At the AM05 level, tetragonal FGaH2 (P4/mmm, #123) shows a DOS within ~0.2 eV of EF of 0.062 states/eV per atom.